## SrCuZnGaS<sub>4</sub> (space group P3<sub>1</sub>, No. 144)
HSE06 results
calculated min. direct gap: 2.76 eV

## AgMg3Pd(PO4)3 (space group Imma)
r2SCAN+rVV10 results
calculated min. direct gap: 1.32 eV

## bismuth(V) fluoride (BiF<sub>5</sub>) (space group Pnma, No. 62)
HSE06 results
calculated min. direct gap: 4.16 eV
calculated band-gap energy (incl. SOC): 4.21 eV

## Sr<sub>5</sub>Ru<sub>8</sub>O<sub>24</sub>(O<sub>2</sub>)<sub>2</sub> (space group P-1, No. 2)
HSE06 results
calculated min. direct gap: 1.90 eV